Simulation summary

When the reaction C4H9O3P* + H* + H2O → BuPO3H2 + OH* at a full inhibitor layer of butylphosphonic acid (bound by BuPO3H2 → PC4H10O3* + H*; 2.8 per nm²) on native cobalt oxide, modelled as wurtzite CoO(0001) with 5.7 bridging OH/nm² (1.40 nm² periodic slab model) is calculated with r²SCAN+rVV10 (remark: this method missed its lab check on layers' densities and losses; other bonds change too), the energy of the separated products relative to the separated reactants is 2.04 eV.
We ran r²SCAN+rVV10 on the reaction Ru(PhEt)(Et-chd) → Ru(Et-chd)* + PhEt* (Ru(PhEt)(Et-chd) = (1-ethyl-1,4-cyclohexadiene)(ethylbenzene)ruthenium) at a full inhibitor layer of aniline (bound by aniline → C6H6N* + ½ H2; 5.4 per nm²) on Cu(111) (clean surface) (1.48 nm² periodic slab model) (remark: not checked against measurements; a surface atom is drawn up, over an unknown barrier) and found that its ΔE$_{rxn}$ (separated reactants → adsorbed products) is 1.75 eV.
We ran r²SCAN+rVV10 on MoO2Cl2 adsorbed on a full inhibitor layer of 1,3-diisopropylimidazol-2-ylidene (bound by IiPr → C9H15N2* + ½ H2; 1.7 per nm²) on TiN (100), bare (1.78 nm² periodic slab model) (remark: not checked against measurements; its electronic state is in doubt) and found that its molecular ΔE$_{ads}$ (negative for binding) is -4.01 eV.
We ran r²SCAN+rVV10 on the reaction HfCp2Me2 → C12H15Hf* + H* (by C-H scission; HfCp2Me2 = bis(cyclopentadienyl)dimethylhafnium) at a full inhibitor layer of acetylacetone (enol) (bound by Hacac → C5H7O2* + ½ H2; 2.5 per nm²), less one molecule per cell, on Ru(0001) (clean surface) (1.57 nm² periodic slab model) and found that its reacting C···H separation at the transition state is 1.53 Å, its reacting H···Ru separation at the transition state is 1.64 Å and its reacting C···Ru separation at the transition state is 2.09 Å.
When the reaction C4H9S* → C4H9* + S* at a full inhibitor layer of butanethiol (bound by BuSH → C4H9S* + H*; 2.5 per nm²) on TiC (100), bare (1.21 nm² periodic slab model) is calculated with RPBE//r²SCAN+rVV10 (remark: r2SCAN+rVV10 missed its lab check on layers' densities and losses), the activation energy E$_{a}$ is 0.76 eV.
We ran r²SCAN+rVV10 on (cyclopentadienyl)tris(dimethylamido)hafnium adsorbed on NH$_{2}$-functionalized α-cristobalite SiO$_{2}$(101) (4.9 groups nm⁻²) (1.63 nm² periodic slab model) (remark: the slab has a lower form; the surface is metastable, as it has a lower form) and found that its closest approach of the molecule's N to any surface H atom is 2.22 Å and its adsorbate net charge from Bader analysis is 0.02 e.
When the reaction F* + Hf(MeCp)2Me(OMe) → Me* + Hf(MeCp)2F(OMe) (Hf(MeCp)2Me(OMe) = methoxo(methyl)bis(methylcyclopentadienyl)hafnium) on amorphous Al2O3 with 7.2 F per nm² (2.22 nm² cell, gas at 10 Pa) is calculated with transition-state theory on optB88-vdW//r²SCAN+rVV10 (remark: r2SCAN+rVV10 missed its lab check on sticking probabilities; a lower path may exist; an unconfirmed saddle; one patch of a glass that a learned potential made; the slab has a lower form; with estimated vibrations), the base-10 logarithm of the unimolecular rate constant from the adsorbed state in s⁻¹ at 250 °C is -2.5.
We ran optB88-vdW//r²SCAN+rVV10 on the reaction O-H* + HfCpCl3 → O-HfCl3* + CpH (HfCpCl3 = trichloro(cyclopentadienyl)hafnium) at a full inhibitor layer of aniline (bound by aniline + OH* → C6H6N* + H2O; 4.2 per nm²), less one molecule per cell, on amorphous HfO2 with 6.7 OH per nm² (1.19 nm² cell) (remark: not checked against measurements; one patch of a glass that a learned potential made) and found that its energy of the transition state with respect to the separated reactants is 0.49 eV, its reaction barrier from the adsorbed state is 1.45 eV, its ΔE$_{TS}$ = E$_{TS}$(with inhibitor) − E$_{TS}$(without inhibitor), best site on each surface is 1.66 eV, its ΔE$_{rxn}$ (separated reactants → adsorbed products) is -0.11 eV and its energy of the separated products relative to the separated reactants is 0.31 eV.
We ran r²SCAN+rVV10 on an inhibitor layer of benzenethiol (bound by PhSH → C6H5S* + ½ H2) on W(110) (clean surface) (1.48 nm² periodic slab model) (remark: this method missed its lab check on layers' densities and losses) and found that its reaction energy per additional molecule on increasing the coverage from 0 to 0.7 nm⁻² is -4.84 eV.
When the reaction C2H3O2* + H2 → AcOH + H* at a full inhibitor layer of acetic acid (bound by AcOH + OH* → C2H3O2* + H2O; 3.8 per nm²) on disordered RuO$_{2}$/Ru(0001) with 3.8 OH nm⁻², a stand-in for ruthenium's native oxide (10 Pa gas pressure, 1.57 nm² cell) is calculated with transition-state theory on r²SCAN+rVV10 (remark: this method missed its lab check on layers' densities and losses; one patch of a glass that a learned potential made; the loss may only thin the layer), the log10 of net reaction events per site per second at 150 °C, disregarding competing reactions is -7.5, the log10 of net reaction events per site per second at 250 °C, disregarding competing reactions is -4.6, the log10 of net reaction events per site per second at 350 °C, disregarding competing reactions is -3.0 and the log10 of net reaction events per site per second at 450 °C, disregarding competing reactions is -2.0.
When the reaction Si-H* + Hf(NEtMe)4 → Si-Hf(NEtMe)3* + HNEtMe (Hf(NEtMe)4 = tetrakis(ethylmethylamido)hafnium) on (2×1)-reconstructed Si(100) with each dimer capped by one NH$_{2}$ and one H (NH$_{2}$ groups all on the same side of the row) (1.18 nm² periodic slab model) is calculated with r²SCAN+rVV10, the bond distance of the new Hf-Si bond in the final state is 2.80 Å.
We ran rev-vdW-DF2//r²SCAN+rVV10 on the reaction N-H* + RuCp2 → N-Ru(C5H5)* + CpH (RuCp2 = bis(cyclopentadienyl)ruthenium) on β-Si3N4(0001) with 6.0 Si-H and 6.0 NH per nm² (1.50 nm² cell) (remark: r2SCAN+rVV10 missed its lab check on barriers) and found that its reaction barrier from the adsorbed state is 2.99 eV and its energy of the transition state with respect to the separated reactants is 2.44 eV.
When the reaction [O]* + Mo(cht)(CO)3 → [O]Mo(cht)(CO)2* + CO (Mo(cht)(CO)3 = tricarbonyl(cycloheptatriene)molybdenum) at a full inhibitor layer of acetic acid (bound by AcOH → C2H3O* + O* + ½ H2; 3.9 per nm²) on Mo(110) (clean surface) (10 Pa gas pressure, 1.54 nm² cell) is calculated with transition-state theory on rev-vdW-DF2//r²SCAN+rVV10 (remark: not checked against measurements; a spectator ligand has slipped on or left its metal; with estimated vibrations), the E$_{a}$ for desorption of the gaseous product (Arrhenius, 250 °C) is 0.97 eV and the log10(k$_{des}$/s⁻¹) of the gaseous product at 250 °C is 8.6.